Q: What does WC give for Sr2Cu4Ga3Sn (P-4m2)?
A: The density of states within about 0.4 eV of the Fermi energy is 0.453 states/eV per atom.

Task: estimate the HSE06 result for hexagonal Nb4InGaC2 (P-6m2, #187).
Answer: density of states within about 0.4 eV of the Fermi energy 0.335 states/eV per atom

Task: estimate the N12 result for neutral antisite palladium on the copper sublattice (Pd_Cu) in tetragonal CoPd9Cu2 (P4/mmm, #123) (supercell of 48 atoms) (remark: not the ground state).
Answer: density of states within about 0.4 eV of the Fermi energy 1.238 states/eV per atom, spin polarization ratio near the Fermi energy -26.78 % and maximum site-projected spin moment 1.962 Bohr magnetons

Task: estimate the LDA result for a neutral aluminum vacancy (V_Al) (next to 8 Al, 1 Mo and 3 Ta) in monoclinic TaMoCuAl8 (Cm, #8) (supercell of 33 atoms).
Answer: density of states within about 0.4 eV of the Fermi energy 0.334 states/eV per atom

Task: estimate the r2SCAN+D3(BJ) result for tin-site gallium (Ga_Sn) (10-fold site) in monoclinic Ti7Sn4 (C2/m, #12) (1 in every 12 substituted).
Answer: density of states within about 0.4 eV of the Fermi energy 0.921 states/eV per atom

Task: estimate the PBEsol result for Cu2CdSnSeTe3 (Cm).
Answer: density of states within about 0.4 eV of the Fermi energy 0.135 states/eV per atom

Task: estimate the HSE06 result for a neutral gold vacancy (V_Au) in rhombohedral PdAuBi6 (R-3, #148) (supercell of 32 atoms).
Answer: density of states within about 0.4 eV of the Fermi energy 0.442 states/eV per atom

Task: estimate the HSEsol result for neutral antisite titanium on the aluminum sublattice (Ti_Al) in hexagonal Ti2Al (P-62m, #189) (supercell of 36 atoms).
Answer: density of states within about 0.4 eV of the Fermi energy 0.427 states/eV per atom